* intermediate in the aqueous oxidation of the Si-Si bond of Si(NH2)3-SiH3 (a cluster model of silicon-rich nitride) by HO2⁻, 3 further explicit waters, etchant at 1 mol/L, multistep oxidation; at this point: adduct: B3LYP-D4/C-PCM length of the Si–Si bond to the leaving group 2.397 Å, silicon–oxygen distance in the new bond 1.888 Å, angle between the newly formed bond and the leaving-group bond 81 degrees
* third transition state in the aqueous cleavage of the Si-Si bond of SiH(SiH3)2-SiH3 (a cluster model of silicon) by F⁻, 3 further explicit waters, etchant at 1 mol/L, associative path; at this point: Si-O forms and H transfer: B3LYP-D4/C-PCM length of the Si–Si bond to the leaving group 4.311 Å, imaginary-mode frequency νi (magnitude) 861 cm⁻¹, length of the forming Si–O bond 2.187 Å, ∠(forming bond, bond to LG) 43 degrees
* third intermediate in the aqueous cleavage of the Si-Si bond of SiF3-SiH(SiH3)2 (a cluster model of silicon) by water, 3 further explicit waters, in pure water, associative path; at this point: adduct: B3LYP-D4/C-PCM length of the Si–Si bond to the leaving group 2.344 Å, silicon–oxygen distance in the new bond 1.695 Å, angle between the newly formed bond and the leaving-group bond 123 degrees
* third intermediate in the aqueous cleavage of the Si-Si bond of SiH2(NH2)-SiH3 (a cluster model of silicon-rich nitride) by HF2⁻, 3 further explicit waters, etchant at 1 mol/L, associative path; at this point: with the bond broken and a new group on the center: B3LYP-D4/C-PCM length of the Si–Si bond to the leaving group 4.732 Å
* first transition state in the aqueous cleavage of the Si-Si bond of SiH(OH)-Si on an edge of a ten-atom cage cut from silicon and capped with H, as on a (100) face (a cluster model of silicon) by F⁻ with NH4⁺, 3 further explicit waters, etchant at 1 mol/L, its parts already together, associative path; at this point: Si-F forms: B3LYP-D4/C-PCM length of the Si–Si bond to the leaving group 2.341 Å, imaginary-mode frequency νi (magnitude) 84 cm⁻¹, length of the forming Si–F bond 2.317 Å, ∠(forming bond, bond to LG) 82 degrees
* second transition state in the aqueous oxidation of the Si-Si bond of Si(OH)2-Si on an edge of a ten-atom cage cut from silicon and capped with H, as on a (100) face (a cluster model of silicon) by H2SO5, 3 further explicit waters, etchant at 1 mol/L, its parts already together, multistep oxidation; at this point: Si-O forms, Si-Si breaks, O-O breaks and 2 H transfers: B3LYP-D4/C-PCM length of the Si–Si bond to the leaving group 2.428 Å, imaginary-mode frequency νi (magnitude) 443 cm⁻¹
* second transition state in the aqueous oxidation of the Si-Si bond of SiF₃-SiH(SiH₃)₂ (a cluster model of silicon) by H₂O₂, 3 further explicit waters, etchant at 1 mol/L, multistep oxidation; at this point: Si-O forms, Si-Si breaks, O-O breaks and H transfer: B3LYP-D4/C-PCM length of the Si–Si bond to the leaving group 2.450 Å, imaginary-mode frequency νi (magnitude) 357 cm⁻¹
* the first transition state in the aqueous cleavage of the Si-Si bond of SiF3-SiH3 (a cluster model of silicon) by water (helped by H3PO4), 3 further explicit waters, etchant at 1 mol/L, associative path; at this point: Si-O forms and 2 H transfers: B3LYP-D4/C-PCM length of the Si–Si bond to the leaving group 2.344 Å, imaginary-mode frequency νi (magnitude) 628 cm⁻¹, length of the forming Si–O bond 1.886 Å, ∠(forming bond, bond to LG) 90 degrees
* first transition state in the aqueous cleavage of the Si-Si bond of SiF-Si at a corner of a ten-atom cage cut from silicon and capped with H, as on a (111) face (a cluster model of silicon) by NH2O⁻, 3 further explicit waters, etchant at 1 mol/L, associative path; at this point: Si-O forms: B3LYP-D4/C-PCM length of the Si–Si bond to the leaving group 2.343 Å, imaginary-mode frequency νi (magnitude) 56 cm⁻¹, length of the forming Si–O bond 2.876 Å, ∠(forming bond, bond to LG) 80 degrees
* fifth transition state in the aqueous cleavage of the Si-Si bond of SiF3-SiH2OH (a cluster model of silicon) by HF2⁻, 3 further explicit waters, etchant at 1 mol/L, associative path; at this point: 3 H transfers: B3LYP-D4/C-PCM length of the Si–Si bond to the leaving group 4.381 Å, imaginary-mode frequency νi (magnitude) 734 cm⁻¹
* second intermediate in the aqueous cleavage of the Si-Si bond of Si(OH)3-SiH2F (a cluster model of silicon) by HF, 3 further explicit waters, etchant at 1 mol/L, associative path; at this point: with the bond broken and a new group on the center: B3LYP-D4/C-PCM length of the Si–Si bond to the leaving group 4.225 Å, silicon–fluorine distance in the new bond 1.612 Å, angle between the newly formed bond and the leaving-group bond 139 degrees